manganese cobalt boride Mn₂CoB₂ (Cmmm) / r2SCAN+DMFT at 600 K with a fixed double counting / spectral weight on magnetic ions normalised to the total at the poorer edge of the DMFT energy gap, assigned 0 if there is no gap or a broad band sets it 0.00 %
HgC4H10S2 (C2/c) / evGW0 from r2SCAN / E_g^dir (evGW₀) 5.17 eV
intermetallic Ti₅Sn₃ (P6₃/mcm) / r2SCAN+DMFT at 600 K with a fixed double counting, paramagnetic / band gap of the paramagnetic state from DMFT 0.0 eV / effective mass enhancement from dynamical mean-field theory 1.27 / largest equal-time local moment ⟨m_z²⟩^(1/2) from dynamical mean-field theory (DMFT) 1.64 μB / max. long-lived local moment m_z (DMFT, PM phase) 0.21 μB
lanthanum cobalt hydride La₂CoH₆ (Fm-3m) / r²SCAN / bulk elastic modulus 78 GPa
Ge2SeS (P-1) / r2SCAN+rVV10 / total magnetic moment per atom 0.00 μB/atom
CdZn2O3 (Cmc21) / a learned potential, harmonic, on a structure that the potential relaxed and DFT didn't / frequency of the softest zone-centre optic mode with a machine-learning interatomic potential (negative when imaginary) 81 cm^-1 / MLIP highest zone-center phonon frequency without the non-analytical correction 556 cm^-1 / lowest phonon frequency at cell-doubling wavevectors from a machine-learning potential (negative if imaginary) 54 cm^-1 / frequency of the most unstable phonon mode with a machine-learned interatomic potential (negative, or 0 if all modes are stable) 0 cm^-1 / maximum phonon frequency (machine-learning potential) 591 cm^-1 / MLIP-predicted mean phonon wavenumber 310 cm^-1
Fe5GeB2 (I4/mcm) / r²SCAN / mean atomic volume 10.3 Å3/atom
rock-salt CeN, (311)-oriented surface / LDA / surface energy per unit area 1.70 J m-2
intermetallic CoRu₇ (P-6m2), (10-11)-oriented surface / r²SCAN / surface energy per unit area 3.13 J m-2
intermetallic Cu₁₃Ga₂ (P-1), (2-10)-oriented surface / r²SCAN / work function 4.83 eV
RbBa₄Sb₃O (I4/mcm) / r²SCAN / mean atomic volume 37.6 Å3/atom
tin oxide SnO₂ (I-42d) / r²SCAN / crystal density 3.73 g/cm3 / energy above the lowest-energy combination of other phases 465 meV atom⁻¹ / cohesive energy (E_coh) 4.38 eV/atom; vs experiment: SnO2 (P42/mnm): density = 7 g/cm³ (288 to 298 K), cohesive energy = 4.76 eV per atom (heats of formation)